First-principles data

crystal; space group; system; functional; result
TlYS2; R-3m, No. 166; -; r²SCAN+rVV10; κL along the highest-κ direction at 300 K (r2SCAN, BTE) 2.90 W/(m K)
Ge4SeS3; P-1; -; r²SCAN+rVV10; "crystal density 4.44 g/cc; formation energy ΔEcp relative to the most competing phases 27 meV atom⁻¹; cohesion energy 3.78 eV/atom"
Sr2CaSn2N2; P21/m, No. 11; -; linear response in PBEsol; total EPC strength 0.24
NaSr2AlP3; C2/m; (10-1) surface; r²SCAN+rVV10; surface energy per unit area 0.9 J/m^2